Calculated properties

formula; space group; system; method; result
Cd12Zn3GeSe16; I-43m; -; r2SCAN+rVV10; B_0 55 GPa
LiUO3; R3c; -; r2SCAN+U; "modulus of rigidity 60 GPa; modulus of elasticity 147 GPa"
Ca2AgSbO6; P21/m; -; r2SCAN+rVV10; B_0 126 GPa
RbGdO2; R-3m; -; r²SCAN; "max. atomic moment 6.87 μ_B; net magnetization 0.00 T; energy of the lowest non-ferromagnetic order relative to the ferromagnetic state -4 meV per magnetic atom"
Mn5Co3; P4/mmm; -; r²SCAN; net magnetization 1.68 μB/atom
Mg7Au2In; I4/mmm; (100) surface; r²SCAN; electron work function 3.88 eV
Lu2Ir3B6; Cmmm; -; r²SCAN; "mass density 12.93 g cm⁻³; energy relative to competing phases 15 meV per atom; cohesion energy 6.81 eV per atom; total DOS at the Fermi energy 0.22 per eV per atom"
La7Pd3; P63mc; (10-10) surface; r²SCAN; surface energy per unit area 0.85 J/m²
Cu2MgSnTe4; I-42m; -; r2SCAN with spin-orbit coupling; "r²SCAN valence-band split-off gap Δ_so 0.474 eV; r2SCAN spin splitting at the valence band maximum 14 meV; r2SCAN k-linear spin-splitting coefficient at the VBM 0.26 eV Å; r2SCAN Rashba fraction of the VBM spin texture 0.00 %; uniaxial share of the spin texture around the valence band maximum, calculated with r2SCAN 50 %"
PdPb2; I4/mcm; (100) surface; r²SCAN; electron work function 3.88 eV
AgCoS2; R-3m; -; r²SCAN; computed band gap E_g 0.63 eV
chalcopyrite Ga0.5Al0.5As; -; -; r2SCAN+rVV10; computed minimum direct band gap 1.73 eV